Computed values

monoclinic CuNiV2O7 (Cc, monoclinic) | DFT-PBEsol (remark: doubtful: two programs disagree under PBEsol) | ΔH_mix relative to Cu2V2O7 (C2/c) and Ni2V2O7 (C2/c) -0.511 meV/atom
triclinic Cu3NiV4O14 (P1, triclinic) | DFT (r2SCAN) (remark: doubtful: two programs disagree under PBEsol) | ΔH_mix relative to Cu2V2O7 (C2/c) and Ni2V2O7 (C2/c) 0.676 meV/atom